r2SCAN+D4 predicts that a two-dimensional (2D) nanosheet of monoclinic copper(III) fluoride in C2/m (1 layer) has an ionization energy of 10.17 eV.

MS1 gives the (1 0 0) surface plane of tetragonal NaAg<sub>2</sub>Cl<sub>3</sub> in I4/mmm (9.7 Å film) an ionization energy of 5.40 eV.

GGA-PBEsol predicts that the (1 0 0) surface plane of monoclinic Zr<sub>2</sub>N<sub>2</sub>O in C2/m (9.5 Å film) has an ionization energy of 4.23 eV.

GGA-PBEsol predicts that the (0 1 0) surface plane of orthorhombic Ba<sub>3</sub>Cu<sub>2</sub>O<sub>5</sub> in Immm (6.1 Å film) has an ionization energy of 3.31 eV.